Pt_Ir (site 1 of 2) in Al2NiCoIr2Hf2 (P-4m2) (site fraction 1/8) was studied in r2SCAN (remark: doubtful), where its density of states N(E) averaged over approximately EF ± 0.4 eV equals 0.362 states/eV per atom, its spin polarization ratio near the Fermi energy equals 33.90 %, its total spin moment per cell equals 5.377 μB and its maximum atom-resolved spin moment equals 1.480 μB.